- EuHfS₃ (Pnma): r2SCAN+U antiferromagnetic transition temperature 3.3 K, mean-field transition temperature T_MF 4.2 K, paramagnetic Curie–Weiss temperature -0.86 K, spin wave (SW) bandwidth W_SW 0.40 meV, minimum magnon velocity v_min 0.07 km s⁻¹
- Sc₄FeRh₃ (I4/mmm): r²SCAN Sc 3d partial density of states at the Fermi level per eV per Sc atom 0.22, Fe 3d partial density of states at the Fermi level per eV per Fe atom 0.21, Rh 4d partial density of states at the Fermi level per eV per Rh atom 0.21
- ZrMnCuSi₂ (I4̄m2): r2SCAN + SOC zirconium orbital moment m_orb for the [−0.16 0 1] spin direction 0.000 μB, manganese orbital moment m_orb for the [−0.16 0 1] spin direction 0.012 μB, zirconium orbital moment m_orb for the [1 0 0.02] spin direction -0.003 μB, manganese orbital moment m_orb for the [1 0 0.02] spin direction 0.023 μB
- SrAu2Ge (Cmcm): r²SCAN abs(C_Q) for Au 250 MHz, position of the highest-frequency peak in the gold NQR spectrum 125 MHz
- Ga4AsP3 (P-43m), interstitial As, in the growth that favours it most: r2SCAN with HSE06 band edges formation energy at the VBM for charge state -1 4.98 eV
- Zn₄V₂O₉ (P2₁), Si dopant on a vanadium site, 2a site, fractional coordinates 0.36, 0.19, 0.52, growth limit where the defect forms most readily: r2SCAN with HSE06 band edges energy of defect formation with the Fermi level at the gap centre 0.82 eV
- FeRhIr₆ (P4/mmm): r2SCAN + SOC magnetocrystalline anisotropy K 0.22 MJ/m³, MAE 0.16 meV per magnetic atom
- glassy Al–Mg–O (28.6 at.% Al, 14.3 at.% Mg and 57.1 at.% O), Cr dopant on a Mg site, site-averaged, E_F at the VBM, referenced to bcc Cr and hcp Mg: r²SCAN (remark: the same calculation in HSE06 failed its lab check; a learned potential made the glass) ΔH_f of the defect, charge state +3 0.45 eV, ΔH_f of the defect, charge state +2 -0.15 eV, ΔH_f of the defect, charge state +1 0.34 eV, ΔH_f of the defect, charge state 0 2.63 eV, ΔH_f of the defect, charge state -1 6.89 eV
- Sr₅Ge₂N₆ (C2/c), vanadium dopant on a Ge site: r2SCAN with HSE06 band edges (remark: further charges may be stable) (+1/0) charge transition level below the CBM 0.23 eV
- Rb₂NpS₂Cl₂ (I4/mmm): r2SCAN+rVV10 per-atom electron population of the occupied Rb(4p) states 6.0, DOS-weighted average of E − E_VBM over occupied Rb 4p states -10.47 eV, per-atom electron population of the occupied Np(6d) states 2.4, per-atom electron population of the occupied Np(5f) states 3.9, DOS-weighted average of E − E_VBM over occupied Np 5f states -0.87 eV, per-atom electron population of the occupied S(3p) states 4.6
- YFe10Si2 (Immm): r2SCAN + SOC magnetocrystalline anisotropy K 0.025 MJ/m³, MAE 0.0027 meV per magnetic atom
- InRhO₃ (Pnma): GW (G0W0 from r2SCAN) calculated E_g 1.69 eV